Simulation summary

Formula, Symmetry, System, experimental value, Method, Remark, Result
a-InZnO (In:Zn = 1:5), -, "Zn atom (bonded to 4 O; 3.52 Å from the defect) at an O vacancy holding one H (charge -1; as H on metal; the missing O was bonded to 2 In and 1 Zn; nearest metals In at 1.7 Å, Zn at 1.8 Å, In at 2.6 Å, Zn at 2.8 Å and In at 3.0 Å)", -, HSE06 on r2SCAN geometries, "such values missed their lab check; a learned potential made the glass; it may ionize in a larger cell; metals trap two of the electrons, and in HSE06 such forms are almost never as stable as charge +1", C_Q(⁶⁷Zn) 25.5 MHz
H-covered diamond (111) surface, -, "neutral As atom on C's site, slab model with a 0.88 nm² lateral cell", -, rev-vdW-DF2//r2SCAN+rVV10, r2SCAN+rVV10 missed its lab check; a carrier lies partly on the slab's underside; its electronic state is in doubt, "ΔE_seg from layer 8 to layer 2 (negative values favour segregation) -1.67 eV; ΔE_seg from layer 8 to layer 3 (negative values favour segregation) -0.62 eV; E_seg, L8 → L4 (negative if favorable) -0.18 eV; segregation energy from the eighth atomic layer to the top atomic layer, with that site's H gone to the gas as ½ H2 (negative if favourable) -5.92 eV"
monoclinic HfO2, P21/c, "Sn on Hf's site next to interstitial Cu, charge 0, spin 1/2, about C1 symmetry, nucleus: O with 1 Sn at 2.15 Å and 3 Hf at 2.15 to 2.23 Å, 2.15 Å from the atom with the most spin", -, r2SCAN on HSE06 geometries, this charge is never the stable one, ¹⁷O quadrupole coupling constant -1.61 MHz; site spin magnetisation (Voronoi-cell integration) 0.053 electrons
luzonite-type Ga0.75Al0.25As, -, "rhenium replacing aluminum, alloy with an ordered atomic arrangement", -, r2SCAN with HSE06 band edges, "spin-orbit coupling matters here, and is left out; less sure for a partly filled d or f shell", (+/0) thermodynamic transition level above the valence band edge 0.40 eV; (+/0) thermodynamic transition level below the conduction band edge 1.27 eV
single Rh atom adsorbed on Pd(100), -, -, -, PBEsol, the same calculation in r2SCAN+rVV10 missed its lab check on metal adatoms, energy change on adsorbing an isolated atom on the surface (negative if bound) -5.046 eV
monoclinic ZrO2, P21/c, "La on Zr's site, net spin 3 μB at charge +2 and 2 μB at charge +1", -, HSE06, the same atoms are lower as another defect; from an extrapolated curve; such values missed their lab check, "E_rel (q = +2, from the q = +1 geometry) 1.07 eV; mean number of phonons emitted (Huang–Rhys factor) on relaxing in charge state +2 from the charge +1 geometry 27"
alpha-aluminum oxide, -, "defect pair of carbon replacing aluminum and zinc replacing aluminum, charge +2, spin 1, about C1 symmetry, nucleus: O with 3 Al at 1.79 to 1.88 Å, 2.51 Å from the atom with the most spin", -, PBEsol on HSE06 geometries, -, a_iso(¹⁷O) -8.47 MHz; anisotropic ¹⁷O hyperfine coupling constant b (A∥ = a + 2b) -8.02 MHz; ¹⁷O quadrupole coupling constant 2.67 MHz; site spin magnetisation (Voronoi-cell integration) 0.146 electrons
gaseous Zr(SH), -, name: (sulfanyl)zirconium, -, PBE0-D3(BJ)//ωB97X-D3(BJ), "not checked against measurements; a ground state's spin is unsure; the neutral has a lower form; this method's vertical and adiabatic electronic energies are in an impossible order, so at least one is poor", AEA (anion rearranges) 2.51 eV
α-quartz SiO2, P3221, "Hf on Si's site next to N on O's site, charge +1, spin 1, about C1 symmetry, nucleus: Hf with 5 O at 1.88 to 2.86 Å and 1 N at 2.33 Å, part of the defect, 2.33 Å from the atom with the most spin", -, r2SCAN on HSE06 geometries, -, site spin magnetisation (Voronoi-cell integration) -0.025 electrons
tungsten (W), Im-3m, "(301)-oriented surface, vicinal to (100), no surface reconstruction", W (Im-3m): mean surface energy = 2.8 J/m² (solid-vapor surface), r2SCAN+rVV10 on rescaled PBEsol geometries, not checked against measurements, surface energy 4.4 J/m²
amorphous Ta3N5 network, -, "one Ar atom, guest stationary in the most stable position of one cell, its centre 2.82 Å from the nearest atom of the empty glass, nearest guest–host pair Ar–N at 2.90 Å", -, r2SCAN+rVV10, a learned potential made the glass, "highest harmonic normal-mode frequency of the gas species with the glass network fixed 160 cm^-1; ω_harm of the guest (2nd highest mode, fixed host) 130 cm^-1; 3rd highest guest harmonic frequency in the frozen-host approximation 80 cm^-1"
clean GaN(10-10) slab, -, "surface Ga atom (bonded to H and 3 N; 0.1 Å above the adsorbate-free surface's top heavy atom; one of 2 alike) beside reacted trisilylamine (split into H7NSi3 (on N) and 2 × H (on Ga)), coverage = 1.01/nm2", -, PBEsol ΔSCF on r2SCAN+rVV10 geometries, "its lab check passed, but had no case like this; its calibration, in a metal, may not carry over; other products may be lower", BE(Ga 2p3/2) relative to E_vac of the surface prior to adsorption (single-line experimental calibration) 1121.83 eV